* V2NbTiN4 (P3m1, #156): optB88-vdW calculated energy band gap 0.00 eV
* Ga2Ni2Ge (P-3m1, #164): PBEsol+DMFT calculated energy band gap 0.00 eV